the aqueous oxidation of the Si-Ge bond of SiH2F-GeH3 (a cluster model of SiGe) by HO2⁻ (3 further explicit waters, etchant at 1 mol/L, multistep oxidation) was studied in LC-ωPBE-D3(BJ)/SMD//B3LYP-D4 (remark: this method missed its lab check; no saddle was found, so a constrained structure stands in for it; in ωB97M-V/SMD it lies below a neighboring minimum, so is no barrier from that side), where its Gibbs free energy of the first transition state (Si-O bond formation) relative to the separated reactants at 25 °C equals 14.1 kJ/mol.

Within ωB97M-V/SMD//B3LYP-D4, the aqueous cleavage of the Ge-H bond of Ge(SiH3)(OH)2-H (a cluster model of SiGe) by water (3 further explicit waters, in pure water, associative path) (remark: this method missed its lab check; in ωB97M-V/SMD it lies below a neighboring minimum, so is no barrier from that side) is found to have a free energy of TS1 with respect to the isolated reactants at 25 °C (Ge–O formation with 2 H transfers) of 95.4 kJ/mol.

Within r²SCAN-D4/SMD//B3LYP-D4, rupture of the Si–O bond of SiF3-OSiH3 (a molecular model of SiO2) by F⁻-assisted water attack in aqueous medium (associative attack at 1 molar etchant, with 3 more water molecules included explicitly) (remark: this method missed its lab check; no saddle was found, so a constrained structure stands in for it; in ωB97M-V/SMD it lies below a neighboring minimum, so is no barrier from that side) is found to have a Gibbs free energy of the first transition state (Si-F bond formation) relative to the separated reactants at 25 °C of 15.3 kJ/mol.

Si–O bond cleavage in SiF3-OSi(OH)3 (a cluster model of SiO2) by H3PO4 together with H3O⁺ in aqueous solution (3 additional explicit water molecules, 1 M preassociated etchant, associative pathway) was studied in ωB97M-V/C-PCM//B3LYP-D4 (remark: this method missed its lab check; in ωB97M-V/SMD it lies below a neighboring minimum, so is no barrier from that side), where its ΔG at 25 °C from the separated reactants to the first transition state (Si–O bond formation with hydrogen transfer) equals 25.8 kJ/mol and its ΔG of TS2 vs. separated reactants (Si–O formation, 25 °C) equals 49.3 kJ/mol.

Within ωB97M-V/C-PCM//B3LYP-D4, the aqueous cleavage of the Si-O bond of Si(CH3)3-OSi(OH)3 (a cluster model of a silylated oxide or low-k film) by H2O2 (keeping its O-O bond) (associative attack at 1 molar etchant, with 3 more water molecules included explicitly) (remark: this method missed its lab check; in ωB97M-V/SMD it lies below a neighboring minimum, so is no barrier from that side) is found to have a free energy of TS1 with respect to the isolated reactants at 25 °C (Si–O formation with 2 H transfers) of 149.0 kJ/mol and a relative Gibbs energy of TS2 at 25 °C (Si-O cleavage and 2 H transfers, separated reactants set to zero) of 153.7 kJ/mol.

OH⁻-mediated Ge–Si bond scission in the SiGe model cluster GeH(GeH3)(SiH3)-SiH3 in water (3 additional explicit water molecules, 1 M etchant, direct pathway without adduct formation) was studied in ωB97M-V/SMD//B3LYP-D4 (remark: this method missed its lab check; no saddle was found, so a constrained structure stands in for it), where its ΔG_TS1 vs. isolated reactants (Ge-O forms, Ge-Si breaks, H transfer, 25 °C) equals 123.4 kJ/mol.

the NH3-aided aqueous reaction of water with the SiO2 model cluster SiF3-OSiH3 that breaks the Si–O bond (associative attack at 1 molar etchant, with 3 more water molecules included explicitly) was studied in DLPNO-CCSD(T)/CBS//B3LYP-D4 plus ωB97M-V/SMD solvation (remark: this method missed its lab check; no saddle was found, so a constrained structure stands in for it; in ωB97M-V/SMD it lies below a neighboring minimum, so is no barrier from that side), where its Gibbs free energy of the first transition state (Si-O bond formation) relative to the separated reactants at 25 °C equals 33.5 kJ/mol.

Within r²SCAN-D4/SMD//B3LYP-D4, acid hydrolysis of the Si–F bond in SiH3-F by aqueous H3O⁺ (associative attack at 1 molar etchant, with 3 more water molecules included explicitly) (remark: this method missed its lab check; no saddle was found, so a constrained structure stands in for it; probably too high, as the hydronium must stay beside the bond) is found to have a Gibbs free energy of the first transition state (Si-O bond formation) relative to the separated reactants at 25 °C of 50.7 kJ/mol.

the aqueous oxidation of the Si-Si bond of SiH-Si across the dimer of a nine-atom cage cut from Si(100) and capped with H (a cluster model of silicon) by H2O2 (3 further explicit waters, etchant at 1 mol/L, multistep oxidation) was studied in ωB97M-V/C-PCM//B3LYP-D4 (remark: this method missed its lab check; in ωB97M-V/SMD it lies below a neighboring minimum, so is no barrier from that side), where its free energy of TS1 with respect to the isolated reactants at 25 °C (Si–O formation with 2 H transfers) equals 114.4 kJ/mol.

Si–Ge bond oxidation in SiH2(OH)-Ge(GeH3)3 (SiGe cluster model) by aqueous H2O2 (microsolvated by 3 additional H2O, c(etchant) = 1 mol/L, oxidation in multiple steps) was studied in LC-ωPBE-D3(BJ)/SMD//B3LYP-D4 (remark: this method missed its lab check; in ωB97M-V/SMD it lies below a neighboring minimum, so is no barrier from that side), where its free energy of TS1 with respect to the isolated reactants at 25 °C (Si–O formation with 2 H transfers) equals 75.4 kJ/mol and its Gibbs energy ΔG at 25 °C of transition state 2 (2 hydrogen transfers) referenced to infinitely separated reactants equals 73.1 kJ/mol.

Within r²SCAN-D4/SMD//B3LYP-D4, the aqueous oxidation of the Si-H bond of Si(SiH3)(CH3)(OH)-H (a cluster model of silicon with carbon) by HO2⁻ (3 further explicit waters, etchant at 1 mol/L, multistep oxidation) (remark: this method missed its lab check; no saddle was found, so a constrained structure stands in for it) is found to have a Gibbs free energy of the first transition state (Si-O bond formation) relative to the separated reactants at 25 °C of 27.6 kJ/mol.

Within LC-ωPBE-D3(BJ)/SMD//B3LYP-D4, Si–Si bond scission in SiH(GeH3)2-SiH3 (SiGe cluster model) by aqueous F⁻ (associative attack at 1 molar etchant, with 3 more water molecules included explicitly) (remark: this method missed its lab check; the vibrations don't confirm a saddle) is found to have a Gibbs free energy of the first transition state (Si-F bond formation) relative to the separated reactants at 25 °C of 69.3 kJ/mol.

Within PBE0-D3(BJ)/SMD//B3LYP-D4, HF2⁻-mediated Si–Ge bond scission in the SiGe model cluster SiH(GeH3)F-GeH3 in water (associative attack at 1 molar etchant, with 3 more water molecules included explicitly) (remark: this method missed its lab check; no saddle was found, so a constrained structure stands in for it) is found to have a Gibbs free energy of the first transition state (Si-F bond formation) relative to the separated reactants at 25 °C of 37.9 kJ/mol and a ΔG of TS2 vs. separated reactants (Si–Ge cleavage, 25 °C) of 63.0 kJ/mol.

Within r²SCAN-D4/SMD//B3LYP-D4, Si–Ge bond cleavage in SiHF2-GeH3 (a cluster model of SiGe) by HF in aqueous solution (associative attack at 1 molar etchant, with 3 more water molecules included explicitly) (remark: this method missed its lab check; in ωB97M-V/SMD it lies below a neighboring minimum, so is no barrier from that side) is found to have a ΔG at 25 °C from the separated reactants to the first transition state (Si–F bond formation with hydrogen transfer) of 24.0 kJ/mol.

the aqueous oxidation of the Si-Ge bond of SiH2(OH)-Ge(SiH3)3 (a cluster model of SiGe) by H2O2 (3 further explicit waters, etchant at 1 mol/L, multistep oxidation) was studied in PBE0-D3(BJ)/SMD//B3LYP-D4 (remark: this method missed its lab check; in ωB97M-V/SMD it lies below a neighboring minimum, so is no barrier from that side), where its ΔG at 25 °C from the separated reactants to the first transition state (Si–O bond formation with hydrogen transfer) equals 67.5 kJ/mol and its Gibbs energy ΔG at 25 °C of transition state 2 (2 hydrogen transfers) referenced to infinitely separated reactants equals 64.2 kJ/mol.

rupture of the Si–Ge bond of SiH2(GeH3)-GeH3 (a molecular model of SiGe) by F⁻-assisted water attack in aqueous medium (3 additional explicit water molecules, 1 M etchant, direct pathway without adduct formation) was studied in LC-ωPBE-D3(BJ)/SMD//B3LYP-D4 (remark: this method missed its lab check; no saddle was found, so a constrained structure stands in for it), where its ΔG_TS1 vs. isolated reactants (Si-O forms, Si-Ge breaks, H transfer, 25 °C) equals 112.3 kJ/mol.

Within r²SCAN-D4/SMD//B3LYP-D4, the oxidation of the Si-Si linkage in Si(SiH3)(OH)F-SiH3 (a molecular model of silicon) in aqueous media with H2O2 as the oxidant (microsolvated by 3 additional H2O, c(etchant) = 1 mol/L, oxidation in multiple steps) (remark: this method missed its lab check; in ωB97M-V/SMD it lies below a neighboring minimum, so is no barrier from that side) is found to have a ΔG at 25 °C from the separated reactants to the first transition state (Si–O bond formation with hydrogen transfer) of 27.4 kJ/mol.

the aqueous oxidation of the Ge-Si bond of GeH(SiH3)F-SiH3 (a cluster model of SiGe) by HO2⁻ (3 further explicit waters, etchant at 1 mol/L, multistep oxidation) was studied in r²SCAN-D4/SMD//B3LYP-D4 (remark: this method missed its lab check; no saddle was found, so a constrained structure stands in for it), where its Gibbs free energy of the first transition state (Ge-O bond formation) relative to the separated reactants at 25 °C equals 22.2 kJ/mol.

Within r²SCAN-D4/SMD//B3LYP-D4, the aqueous oxidation of the Ge-Ge bond of GeH2F-GeH3 (a cluster model of germanium) by H2O2 (3 further explicit waters, etchant at 1 mol/L, multistep oxidation) (remark: this method missed its lab check; in ωB97M-V/SMD it lies below a neighboring minimum, so is no barrier from that side) is found to have a free energy of TS1 with respect to the isolated reactants at 25 °C (Ge–O formation with 2 H transfers) of 49.2 kJ/mol.

the aqueous cleavage of the Si-O bond of SiF3-OPO(OH)2 (a cluster model of phosphosilicate glass) by F⁻ (associative attack at 1 molar etchant, with 3 more water molecules included explicitly) was studied in r²SCAN-D4/SMD//B3LYP-D4 (remark: this method missed its lab check; no saddle was found, so a constrained structure stands in for it), where its Gibbs free energy of the first transition state (Si-O bond formation) relative to the separated reactants at 25 °C equals -31.7 kJ/mol.

Within PBE0-D3(BJ)/SMD//B3LYP-D4, aqueous-phase oxidation of SiH2F-H at the Si-H bond by the HO2⁻ anion (microsolvated by 3 additional H2O, c(etchant) = 1 mol/L, oxidation in multiple steps) (remark: this method missed its lab check; in ωB97M-V/SMD it lies below a neighboring minimum, so is no barrier from that side) is found to have a Gibbs free energy of the first transition state (Si-O bond formation) relative to the separated reactants at 25 °C of 25.5 kJ/mol.

Within PBE0-D3(BJ)/SMD//B3LYP-D4, Si-O cleavage by aqueous acetic acid in a Si(OSiH3)F2-OSiH3 cluster representing SiO2 (associative attack at 1 molar etchant, with 3 more water molecules included explicitly) (remark: this method missed its lab check; in ωB97M-V/SMD it lies below a neighboring minimum, so is no barrier from that side) is found to have a Gibbs free energy of the first transition state (Si-O bond formation) relative to the separated reactants at 25 °C of 46.1 kJ/mol.

the wet-etch step in which aqueous HF cleaves the Si-H bond of SiGe (modeled as the cluster Si(GeH3)(SiH3)2-H) (associative attack at 1 molar etchant, with 3 more water molecules included explicitly) was studied in ωB97M-V/SMD//B3LYP-D4 (remark: this method missed its lab check; in ωB97M-V/SMD it lies below a neighboring minimum, so is no barrier from that side), where its free energy of TS1 with respect to the isolated reactants at 25 °C (Si–F formation with 2 H transfers) equals 77.4 kJ/mol.

Within PBE0-D3(BJ)/SMD//B3LYP-D4, the oxidation of the Ge-H bond in the SiGe cluster model Ge(SiH3)2F-H by aqueous peracetic acid (microsolvated by 3 additional H2O, c(etchant) = 1 mol/L, oxidation in multiple steps) (remark: this method missed its lab check; no saddle was found, so a constrained structure stands in for it) is found to have a Gibbs free energy of the first transition state (Ge-O bond formation) relative to the separated reactants at 25 °C of 28.0 kJ/mol.